With r²SCAN+rVV10, we obtain for cation-codoped polar orthorhombic ZrO2 containing Zn (3.12% of cation sites) and W (3.12% of cation sites) (zero stress, single Zr30ZnWO64 SQS cell, homogeneous polarization switching with polar and spacer layers interchanged) (remark: not checked against measurements) an energy difference between the reversed and initial states at fixed dopant positions of -1.3 meV per formula unit and a spontaneous polarisation along c, taken as half the switched charge of 52.5 μC/cm².
With hybrid DFT (HSE06), we obtain for Cd at the Al position (Cd_Al) in aluminum nitride (charge 0, spin 1/2, about C3v symmetry, nucleus: N with 4 Al at 1.89 Å, 2.87 Å from the atom with the most spin, mean of 3 alike) a net p-electron spin within the atom's projector augmented-wave sphere of 0.032 electrons.
With a mean-field microkinetic model on r²SCAN+rVV10//rev-vdW-DF2 (worse than guessing on published processes), we obtain for thermal ALD of Ir on Ir(111) from Ir(hfac)(CO)2, then HI, then H2 (doses: 10 Pa for 2 s then 100 Pa for 10 s then 100 Pa for 10 s, with 5 s purges, hfac: hexafluoroacetylacetonate) (remark: this model missed its lab check; the model has no sink for the precursor's carbon, so any that stays limits growth; no growth of Ir, with solid C favoured; that may be false, as this functional puts deposition too far uphill) a net Ir gain per ALD cycle at a substrate temperature of 100 °C of 0.00 atoms/nm².
Calculations on the etch step (*C)3Si• + XeF2(g) → (*C)3SiF + XeF(g) (the dangling bond taking F from XeF2) on 4H-SiC(0001), with one H on each top Si atom (0.98 nm² cell) with HSE06-D3(BJ)//r²SCAN+rVV10 (remark: not checked against measurements; on the hexagonally stacked one of this polytype's two terraces) yield an overall reaction energy (isolated reactants to isolated products) of -4.16 eV, a reaction energy from separated reactants to adsorbed products of -4.35 eV and a desorption energy E_des of the volatile product of 0.19 eV.